Computed values

SCAN0 predicts that a chromium substitutional on bismuth (6-fold site) in laitakarite (Bi4Se3) (1 in 16) has a calculated widest DOS gap near the Fermi level EF of 0.508 eV, a calculated energy gap between occupied and unoccupied states of 0.508 eV and a max. atomic spin moment ms of 3.364 μB.